Task: estimate the r2SCAN+SOC result for YAgGe (space group #194).
Answer: density of states within about 0.4 eV of the Fermi energy 0.304 states/eV per atom

When TaCo2Al (Fm-3m) is measured, the saturation moment per atom is 0.375 μB (L2_1).
Q: What does LDA give for Heusler TaCo₂Al?
A: The net spin moment is 0.27 μ_B/atom.